{"compound": "BN", "space_group": "F-43m", "system": "C on N's site next to a vacancy of N, charge -1, spin 1/2, about Cs symmetry, nucleus: B with 2 N at 1.53 to 1.54 Å and 1 C at 1.56 Å, 2.53 Å from the atom with the most spin", "method": "HSE06", "remark": "in a test radical the isotropic part was over 25% off the all-electron value", "principal ¹¹B hyperfine value (smallest in size) [MHz]": 62.6, "principal ¹¹B hyperfine value (middle in size) [MHz]": 65.2, "principal ¹¹B hyperfine value (largest in size) [MHz]": 87.7, "core-polarization part of the isotropic ¹¹B hyperfine coupling [MHz]": -7.50}
{"compound": "α-quartz SiO2", "system": "B substituting for Si adjacent to an interstitial Na atom, charge -1, spin 1/2, about C1 symmetry, nucleus: B with 4 O at 1.44 to 1.51 Å, part of the defect, 5.3 Å from the atom with the most spin", "method": "HSE06", "remark": "this charge is never the stable one; in a test radical the isotropic part was over 25% off the all-electron value", "principal ¹¹B hyperfine value (smallest in size) [MHz]": -0.06, "principal ¹¹B hyperfine value (middle in size) [MHz]": -0.13, "principal ¹¹B hyperfine value (largest in size) [MHz]": 0.34, "core-polarization part of the isotropic ¹¹B hyperfine coupling [MHz]": 0.01}
{"compound": "wurtzite GaN", "space_group": "P6_3mc, #186", "system": "B substituting for Ga adjacent to Mn substituting for Ga, charge -1, spin 5/2, about C1 symmetry, nucleus: B with 4 N at 1.58 to 1.70 Å, part of the defect, 3.13 Å from the atom with the most spin", "method": "HSE06", "remark": "in a test radical the isotropic part was over 25% off the all-electron value", "principal ¹¹B hyperfine value (smallest in size) [MHz]": 1.00, "principal ¹¹B hyperfine value (middle in size) [MHz]": 1.12, "principal ¹¹B hyperfine value (largest in size) [MHz]": 3.48, "core-polarization part of the isotropic ¹¹B hyperfine coupling [MHz]": -0.06}